compound	space group	case	method	electronic density of states near the Fermi level (within about 0.4 eV) [states/eV per atom]
rhombohedral Hf2RhAl3	R-3m, rhombohedral	neutral aluminum-on-rhodium antisite (Al_Rh), 24-atom simulation cell	HSE06	0.522